DFT results

According to LAK on r²SCAN geometries, a Zn atom (neighbours O at 1.95, 1.96 and 1.96 Å; nearest metal Ga at 2.89 Å; 1.72 Å from the defect) at an O vacancy holding one H (charge 0; as H on metal; the missing O was bonded to 3 In and 1 Ga; nearest metals Zn at 1.7 Å, Ga at 1.8 Å, In at 2.5 Å, Zn at 2.9 Å and Zn at 3.5 Å) in a-In–Ga–Zn–O with cation ratio In:Ga:Zn = 3:1:2 (remark: not checked against measurements; a learned potential made the glass; the isotropic part lacks core polarization; this form is never the stable one in HSE06) has an isotropic ⁶⁷Zn hyperfine coupling of 152 MHz, a principal ⁶⁷Zn hyperfine value (smallest in size) of 143 MHz, a principal ⁶⁷Zn hyperfine value (middle in size) of 144 MHz and a principal ⁶⁷Zn hyperfine value (largest in size) of 170 MHz.
At the LAK on r²SCAN geometries level, a Zn atom (neighbours O at 1.92, 1.98 and 1.99 Å; nearest metal Ga at 2.73 Å; 1.93 Å from the defect) at an O vacancy (charge +1; the missing O was bonded to 1 Ga and 3 Zn; nearest metals Zn at 1.9 Å, Zn at 1.9 Å, Ga at 2.0 Å, Zn at 2.1 Å and Zn at 3.7 Å) in amorphous GaZnO_x (Ga/Zn = 1/1) (remark: not checked against measurements; a learned potential made the glass; the isotropic part lacks core polarization; this form is never the stable one in HSE06) shows an isotropic ⁶⁷Zn hyperfine coupling of 126 MHz, a principal ⁶⁷Zn hyperfine value (smallest in size) of 118 MHz, a principal ⁶⁷Zn hyperfine value (middle in size) of 121 MHz and a principal ⁶⁷Zn hyperfine value (largest in size) of 139 MHz.
At the HSE06 on r²SCAN geometries level, a Zn atom (neighbours O at 1.87, 1.92, 2.16 and 2.20 Å; nearest metal Zn at 2.84 Å; 4.93 Å from the defect) at an O vacancy (charge +1; the missing O was bonded to 4 Zn; nearest metals Zn at 1.6 Å, Zn at 2.1 Å, Zn at 2.7 Å, Zn at 2.7 Å and Ga at 3.2 Å) in amorphous GaZnO_x (Ga/Zn = 1/5) (remark: not checked against measurements; a learned potential made the glass; the isotropic part lacks core polarization; this form is never the stable one in HSE06) shows an isotropic ⁶⁷Zn hyperfine coupling of 7.5 MHz, a principal ⁶⁷Zn hyperfine value (smallest in size) of 6.7 MHz, a principal ⁶⁷Zn hyperfine value (middle in size) of 7.2 MHz and a principal ⁶⁷Zn hyperfine value (largest in size) of 8.5 MHz.
At the HSE06 on r²SCAN geometries level, a Zn atom (neighbours O at 1.87, 1.90, 1.96 and 2.32 Å; nearest metal Ga at 3.08 Å; 3.24 Å from the defect) at an O vacancy holding one H (charge 0; as H on metal; the missing O was bonded to 1 In, 1 Ga and 1 Zn; nearest metals Ga at 1.8 Å, Zn at 2.1 Å, In at 2.5 Å, Zn at 2.7 Å and Zn at 3.2 Å) in amorphous InGaZnO4 (remark: not checked against measurements; a learned potential made the glass; it may ionize in a larger cell; the isotropic part lacks core polarization; this form is never the stable one in HSE06) shows an isotropic ⁶⁷Zn hyperfine coupling of 26.8 MHz, a principal ⁶⁷Zn hyperfine value (smallest in size) of 25.6 MHz, a principal ⁶⁷Zn hyperfine value (middle in size) of 26.1 MHz and a principal ⁶⁷Zn hyperfine value (largest in size) of 28.7 MHz.
According to HSE06 on r²SCAN geometries, a Zn atom (neighbours O at 1.88, 1.90, 2.06 and 2.09 Å; H at 2.04 Å; nearest metal Zn at 2.76 Å; 2.04 Å from the defect) at interstitial H (charge 0; as H on metal; nearest metals Zn at 1.7 Å, Zn at 2.0 Å, In at 2.9 Å, In at 3.0 Å and In at 3.2 Å) in a-In–Ga–Zn–O with cation ratio In:Ga:Zn = 3:1:1 (remark: a learned potential made the glass; the structure isn't a minimum in HSE06; the isotropic part lacks core polarization; this form is never the stable one in HSE06) has an isotropic ⁶⁷Zn hyperfine coupling of -25.2 MHz, a principal ⁶⁷Zn hyperfine value (smallest in size) of -21.7 MHz, a principal ⁶⁷Zn hyperfine value (middle in size) of -25.0 MHz and a principal ⁶⁷Zn hyperfine value (largest in size) of -29.0 MHz.
According to LAK on r²SCAN geometries, a Zn atom (neighbours O at 1.92, 1.93 and 1.98 Å; nearest metal Zn at 2.72 Å; 2.02 Å from the defect) at an O vacancy (charge +1; the missing O was bonded to 4 Zn; nearest metals Zn at 1.9 Å, Zn at 1.9 Å, Zn at 2.0 Å, Zn at 2.4 Å and Zn at 3.4 Å) in amorphous InZnO_x (In/Zn = 1/2) (remark: not checked against measurements; a learned potential made the glass; it may ionize in a larger cell; the isotropic part lacks core polarization; this form is never the stable one in HSE06) has an isotropic ⁶⁷Zn hyperfine coupling of 121 MHz, a principal ⁶⁷Zn hyperfine value (smallest in size) of 113 MHz, a principal ⁶⁷Zn hyperfine value (middle in size) of 115 MHz and a principal ⁶⁷Zn hyperfine value (largest in size) of 136 MHz.
According to r2SCAN, a Zn atom (neighbours O at 1.93, 1.95, 2.00 and 2.09 Å; nearest metal Zn at 2.91 Å; 2.7 Å from the defect) at interstitial H (charge 0; as H on metal; nearest metals Zn at 1.6 Å, Zn at 1.7 Å, Ga at 2.6 Å, Zn at 2.7 Å and Zn at 2.9 Å) in amorphous Ga-Zn oxide (Ga:Zn = 1:2) (remark: a learned potential made the glass; the structure isn't a minimum in HSE06; the isotropic part lacks core polarization; this form is never the stable one in HSE06) has an isotropic ⁶⁷Zn hyperfine coupling of -12.7 MHz, a principal ⁶⁷Zn hyperfine value (smallest in size) of -11.6 MHz, a principal ⁶⁷Zn hyperfine value (middle in size) of -11.7 MHz and a principal ⁶⁷Zn hyperfine value (largest in size) of -14.8 MHz.
At the HSE06 on r²SCAN geometries level, a Zn atom (neighbours O at 1.91, 1.93, 1.93 and 2.04 Å; nearest metal Zn at 2.90 Å; 3.13 Å from the defect) at interstitial H (charge 0; as H on metal; nearest metals Zn at 1.8 Å, Ga at 1.9 Å, Ga at 2.8 Å, Ga at 2.8 Å and Zn at 3.1 Å) in amorphous In-Ga-Zn oxide (In:Ga:Zn = 1:3:2) (remark: a learned potential made the glass; the isotropic part lacks core polarization; this form is never the stable one in HSE06) shows an isotropic ⁶⁷Zn hyperfine coupling of -11.0 MHz, a principal ⁶⁷Zn hyperfine value (smallest in size) of -9.2 MHz, a principal ⁶⁷Zn hyperfine value (middle in size) of -10.2 MHz and a principal ⁶⁷Zn hyperfine value (largest in size) of -13.5 MHz.
According to r2SCAN, a Zn atom (neighbours O at 1.85, 1.89 and 1.91 Å; nearest metal Ga at 2.89 Å; 4.3 Å from the defect) at an O vacancy (charge +1; the missing O was bonded to 3 Ga; nearest metals Ga at 1.9 Å, Ga at 2.1 Å, Ga at 2.4 Å, Ga at 2.8 Å and Zn at 3.1 Å) in amorphous GaZnO_x (Ga/Zn = 2/1) (remark: not checked against measurements; a learned potential made the glass; the isotropic part lacks core polarization; this form is never the stable one in HSE06) has an isotropic ⁶⁷Zn hyperfine coupling of 19.6 MHz, a principal ⁶⁷Zn hyperfine value (smallest in size) of 19.0 MHz, a principal ⁶⁷Zn hyperfine value (middle in size) of 19.5 MHz and a principal ⁶⁷Zn hyperfine value (largest in size) of 20.3 MHz.
At the HSE06 on r²SCAN geometries level, a Zn atom (neighbours O at 1.93, 1.98, 2.02 and 2.04 Å; nearest metal Ga at 2.82 Å; 3.84 Å from the defect) at an O vacancy (charge +1; the missing O was bonded to 1 In and 2 Ga; nearest metals Ga at 1.6 Å, Ga at 2.8 Å, In at 2.8 Å, In at 2.9 Å and Zn at 3.2 Å) in a-In–Ga–Zn–O with cation ratio In:Ga:Zn = 1:2:1 (remark: not checked against measurements; a learned potential made the glass; the isotropic part lacks core polarization; this form is never the stable one in HSE06) shows an isotropic ⁶⁷Zn hyperfine coupling of 12.6 MHz, a principal ⁶⁷Zn hyperfine value (smallest in size) of 12.2 MHz, a principal ⁶⁷Zn hyperfine value (middle in size) of 12.7 MHz and a principal ⁶⁷Zn hyperfine value (largest in size) of 12.9 MHz.
According to HSE06 on r²SCAN geometries, a Zn atom (neighbours O at 1.95, 2.01, 2.05 and 2.26 Å; nearest metal Ga at 2.81 Å; 1.78 Å from the defect) at an O vacancy (charge +1; the missing O was bonded to 2 Ga and 1 Zn; nearest metals Zn at 1.8 Å, Ga at 1.8 Å, Ga at 2.3 Å, Zn at 3.5 Å and In at 3.6 Å) in a-In–Ga–Zn–O with cation ratio In:Ga:Zn = 1:4:1 (remark: not checked against measurements; a learned potential made the glass; the isotropic part lacks core polarization; this form is never the stable one in HSE06) has an isotropic ⁶⁷Zn hyperfine coupling of 154 MHz, a principal ⁶⁷Zn hyperfine value (smallest in size) of 144 MHz, a principal ⁶⁷Zn hyperfine value (middle in size) of 145 MHz and a principal ⁶⁷Zn hyperfine value (largest in size) of 173 MHz.
At the LAK on r²SCAN geometries level, a Zn atom (neighbours O at 1.93, 1.98 and 2.03 Å; H at 1.73 Å; nearest metal Zn at 3.04 Å; 1.73 Å from the defect) at an O vacancy holding one H (charge 0; as H on metal; the missing O was bonded to 1 Ga and 3 Zn; nearest metals Ga at 1.8 Å, Zn at 1.9 Å, Zn at 2.4 Å, Zn at 2.7 Å and Ga at 2.9 Å) in amorphous In-Ga-Zn oxide (In:Ga:Zn = 1:3:6) (remark: not checked against measurements; a learned potential made the glass; it may ionize in a larger cell; the isotropic part lacks core polarization; this form is never the stable one in HSE06) shows an isotropic ⁶⁷Zn hyperfine coupling of 83.6 MHz, a principal ⁶⁷Zn hyperfine value (smallest in size) of 79.2 MHz, a principal ⁶⁷Zn hyperfine value (middle in size) of 80.5 MHz and a principal ⁶⁷Zn hyperfine value (largest in size) of 90.9 MHz.
At the r2SCAN level, a Zn atom (neighbours O at 1.94, 1.96 and 1.97 Å; nearest metal Zn at 2.69 Å; 2.0 Å from the defect) at an O vacancy (charge +1; the missing O was bonded to 4 Zn; nearest metals Zn at 1.7 Å, Zn at 2.0 Å, Zn at 2.4 Å, Zn at 2.5 Å and Zn at 3.4 Å) in amorphous InZnO_x (In/Zn = 1/3) (remark: not checked against measurements; a learned potential made the glass; the isotropic part lacks core polarization; this form is never the stable one in HSE06) shows an isotropic ⁶⁷Zn hyperfine coupling of 162 MHz, a principal ⁶⁷Zn hyperfine value (smallest in size) of 152 MHz, a principal ⁶⁷Zn hyperfine value (middle in size) of 156 MHz and a principal ⁶⁷Zn hyperfine value (largest in size) of 179 MHz.
At the HSE06 on r²SCAN geometries level, a Zn atom (neighbours O at 1.96, 2.00, 2.04 and 2.06 Å; nearest metal In at 2.77 Å; 1.62 Å from the defect) at an O vacancy (charge +1; the missing O was bonded to 2 In, 1 Ga and 1 Zn; nearest metals Zn at 1.6 Å, In at 1.9 Å, In at 2.4 Å, Ga at 2.6 Å and Ga at 3.7 Å) in a-In–Ga–Zn–O with cation ratio In:Ga:Zn = 2:3:1 (remark: not checked against measurements; a learned potential made the glass; it may ionize in a larger cell; the isotropic part lacks core polarization; this form is never the stable one in HSE06) shows an isotropic ⁶⁷Zn hyperfine coupling of 49.6 MHz, a principal ⁶⁷Zn hyperfine value (smallest in size) of 44.8 MHz, a principal ⁶⁷Zn hyperfine value (middle in size) of 47.0 MHz and a principal ⁶⁷Zn hyperfine value (largest in size) of 57.0 MHz.
According to LAK on r²SCAN geometries, a Zn atom (neighbours O at 1.90, 2.05 and 2.07 Å; H at 1.74 Å; nearest metal Zn at 2.83 Å; 1.74 Å from the defect) at an O vacancy holding one H (charge 0; as H on metal; the missing O was bonded to 1 In, 1 Ga and 1 Zn; nearest metals Ga at 1.9 Å, In at 2.0 Å, Zn at 2.3 Å, In at 2.8 Å and Ga at 3.0 Å) in amorphous In-Ga-Zn oxide (In:Ga:Zn = 3:2:1) (remark: not checked against measurements; a learned potential made the glass; it may ionize in a larger cell; the isotropic part lacks core polarization; this form is never the stable one in HSE06) has an isotropic ⁶⁷Zn hyperfine coupling of 36.1 MHz, a principal ⁶⁷Zn hyperfine value (smallest in size) of 34.1 MHz, a principal ⁶⁷Zn hyperfine value (middle in size) of 34.6 MHz and a principal ⁶⁷Zn hyperfine value (largest in size) of 39.4 MHz.
According to r2SCAN, a Zn atom (neighbours O at 1.90, 1.96 and 2.00 Å; nearest metal Zn at 2.56 Å; 1.77 Å from the defect) with the most spin in its sphere at an O vacancy (charge +1; the missing O was bonded to 1 In, 1 Ga and 2 Zn; nearest metals Zn at 1.8 Å, Zn at 2.1 Å, In at 2.1 Å, Ga at 2.4 Å and Zn at 3.5 Å) in a-In–Ga–Zn–O with cation ratio In:Ga:Zn = 1:1:2 (remark: not checked against measurements; a learned potential made the glass; it may ionize in a larger cell; the isotropic part lacks core polarization; this form is never the stable one in HSE06) has an isotropic ⁶⁷Zn hyperfine coupling of 197 MHz, a principal ⁶⁷Zn hyperfine value (smallest in size) of 186 MHz, a principal ⁶⁷Zn hyperfine value (middle in size) of 191 MHz and a principal ⁶⁷Zn hyperfine value (largest in size) of 216 MHz.
At the HSE06 on r²SCAN geometries level, a Zn atom (neighbours O at 1.90, 1.95 and 1.96 Å; nearest metal Ga at 2.88 Å; 1.91 Å from the defect) at an O vacancy (charge +1; the missing O was bonded to 1 Ga and 3 Zn; nearest metals Ga at 1.8 Å, Zn at 1.9 Å, Zn at 2.4 Å, Zn at 2.4 Å and Zn at 3.3 Å) in amorphous In-Ga-Zn oxide (In:Ga:Zn = 2:1:3) (remark: not checked against measurements; a learned potential made the glass; it may ionize in a larger cell; the isotropic part lacks core polarization; this form is never the stable one in HSE06) shows an isotropic ⁶⁷Zn hyperfine coupling of 136 MHz, a principal ⁶⁷Zn hyperfine value (smallest in size) of 127 MHz, a principal ⁶⁷Zn hyperfine value (middle in size) of 127 MHz and a principal ⁶⁷Zn hyperfine value (largest in size) of 153 MHz.
At the LAK on r²SCAN geometries level, a Zn atom (neighbours O at 2.06, 2.07, 2.07, 2.11 and 2.23 Å; nearest metal Zn at 2.81 Å; 4.23 Å from the defect) at an O vacancy (charge +1; the missing O was bonded to 3 In; nearest metals In at 2.0 Å, In at 2.0 Å, In at 2.2 Å, Zn at 3.2 Å and Zn at 3.2 Å) in amorphous InZnO_x (In/Zn = 1/5) (remark: not checked against measurements; a learned potential made the glass; it may ionize in a larger cell; the isotropic part lacks core polarization; this form is never the stable one in HSE06) shows an isotropic ⁶⁷Zn hyperfine coupling of 7.8 MHz, a principal ⁶⁷Zn hyperfine value (smallest in size) of 7.1 MHz, a principal ⁶⁷Zn hyperfine value (middle in size) of 7.4 MHz and a principal ⁶⁷Zn hyperfine value (largest in size) of 9.0 MHz.
According to r2SCAN, a Zn atom (neighbours O at 1.90 and 1.98 Å; H at 1.61 Å; nearest metal In at 2.82 Å; 1.61 Å from the defect) at an O vacancy holding one H (charge 0; as H on metal; the missing O was bonded to 2 In and 1 Zn; nearest metals Zn at 1.8 Å, In at 2.1 Å, In at 2.4 Å, Zn at 2.9 Å and Ga at 3.6 Å) in amorphous In-Ga-Zn oxide (In:Ga:Zn = 2:1:2) (remark: not checked against measurements; a learned potential made the glass; the isotropic part lacks core polarization; this form is never the stable one in HSE06) has an isotropic ⁶⁷Zn hyperfine coupling of 129 MHz, a principal ⁶⁷Zn hyperfine value (smallest in size) of 117 MHz, a principal ⁶⁷Zn hyperfine value (middle in size) of 119 MHz and a principal ⁶⁷Zn hyperfine value (largest in size) of 151 MHz.
At the r2SCAN level, a Zn atom (neighbours O at 1.94, 1.97 and 2.07 Å; H at 1.67 Å; nearest metal Zn at 2.65 Å; 1.67 Å from the defect) at interstitial H (charge 0; as H on metal; nearest metals Zn at 1.7 Å, Zn at 1.7 Å, In at 3.0 Å, Ga at 3.3 Å and Zn at 3.7 Å) in a-In–Ga–Zn–O with cation ratio In:Ga:Zn = 5:1:6 (remark: a learned potential made the glass; the structure isn't a minimum in HSE06; the isotropic part lacks core polarization; this form is never the stable one in HSE06) shows an isotropic ⁶⁷Zn hyperfine coupling of 5.3 MHz, a principal ⁶⁷Zn hyperfine value (smallest in size) of 3.6 MHz, a principal ⁶⁷Zn hyperfine value (middle in size) of -9.4 MHz and a principal ⁶⁷Zn hyperfine value (largest in size) of 21.6 MHz.
At the HSE06 on r²SCAN geometries level, a Zn atom (neighbours O at 1.91, 1.96 and 1.97 Å; nearest metal Zn at 2.66 Å; 1.71 Å from the defect) at an O vacancy (charge +1; the missing O was bonded to 2 In and 2 Zn; nearest metals Zn at 1.7 Å, In at 2.1 Å, In at 2.2 Å, Zn at 2.9 Å and Zn at 3.4 Å) in a-In–Ga–Zn–O with cation ratio In:Ga:Zn = 5:1:3 (remark: not checked against measurements; a learned potential made the glass; the structure isn't a minimum in HSE06; it may ionize in a larger cell; the isotropic part lacks core polarization; this form is never the stable one in HSE06) shows an isotropic ⁶⁷Zn hyperfine coupling of 175 MHz, a principal ⁶⁷Zn hyperfine value (smallest in size) of 167 MHz, a principal ⁶⁷Zn hyperfine value (middle in size) of 168 MHz and a principal ⁶⁷Zn hyperfine value (largest in size) of 190 MHz.